[DFT (r2SCAN)] Mn substitution for Ti at the (101) TB of C54 TiSi2, minimum-energy site, area per solute 0.80 nm², a < b < c convention: distance from the Mn solute to the nearest Si atom = 2.46 angstrom, distance from the Mn solute to the nearest Ti atom = 3.15 angstrom, net atomic charge of the Mn solute (Bader) = 0.28 e, Hirshfeld spin moment of the Mn solute = 2.06 Bohr magnetons, Voronoi volume V_V of solute Mn = 13.1 Å³
[DFT (r2SCAN)] Mn substituting for Co at the Σ3 (112)[1-10] symmetric tilt grain boundary in fluorite CoSi2, most stable site, one solute atom per 1.04 nm²: distance from the Mn solute to the nearest Si atom = 2.38 angstrom, net atomic charge of the Mn solute (Bader) = 0.04 e, Hirshfeld spin moment of the Mn solute = 2.09 Bohr magnetons, Voronoi volume V_V of solute Mn = 13.4 Å³